Simulation summary

At the GGA-PBE level, HfSnS4 (No. 166) shows an electronic density of states near the Fermi level (within about 0.2 eV) of 0.567 states/eV per atom.